According to r2SCAN+rVV10, triclinic HgAg2GeTe3S (space group P1) has a ρ of 6.53 g/cm^3, a formation energy with respect to competing phases of 35 meV/atom and a cohesive energy (E_coh) of 2.84 eV/atom.

According to DFT (r2SCAN), ZrTa2N (space group P4/nmm) has a ρ of 12.61 g/cm^3, a formation energy with respect to competing phases of 36 meV/atom, a cohesive energy (E_coh) of 7.51 eV/atom and a density of states at the Fermi level of 0.62 per eV per atom.